Calculated properties

An O atom (bonded to 3 In and 1 Ga; 3.48 Å from the defect) at interstitial H (charge -1; as H on metal; nearest metals In at 1.8 Å, In at 2.7 Å, In at 2.7 Å, In at 3.1 Å and In at 3.1 Å) in amorphous indium gallium zinc oxide with an atomic ratio of In:Ga:Zn = 10:1:1 was studied in r2SCAN (remark: not checked against measurements; a learned potential made the glass; usually not the lowest form at this charge; without the cell's charged background, about 0.2 eV higher per unit of positive charge; with the core hole its sign may differ), where its initial-state O 1s binding energy relative to the average for oxygen in the defect-free film equals 0.27 eV and its initial-state contribution to the O 1s binding energy shift, referenced to the same atom with no defect present equals -0.04 eV.